First-principles data

Within r²SCAN, Ga2SeTe2 in Imm2 (at 4 gigapascals) is found to have a maximum first-shell bond length around tellurium of 2.626 Å and a volumetric strain of -10.56 %.

HgZn4SeTe4 in Cm (+1.5% biaxial strain in the (001) plane) was studied in HSE06, where its maximum first-shell bond length around tellurium equals 2.836 Å and its out-of-plane strain ε⊥ for the (001) orientation equals -1.593 %.

Within r²SCAN, TeO2 in C2 (biaxially strained by -1.5% in the (100) plane) is found to have a maximum first-shell bond length around tellurium of 1.971 Å and an out-of-plane strain ε⊥ for the (100) orientation of 1.973 %.

Within HSE06, Ca3Sn2PbTe6 in C2/m (+1% biaxial strain in the (001) plane) is found to have a maximum first-shell bond length around tellurium of 3.262 Å and an out-of-plane strain ε⊥ for the (001) orientation of -0.597 %.

Within r2SCAN+rVV10, ordered Sn0.5Ge0.5Se0.5Te0.5 in P2_1/m (+2% strain applied along the [010] axis) is found to have a maximum first-shell bond length around tellurium of 2.935 Å and an avg. transverse strain εT of -0.761 %.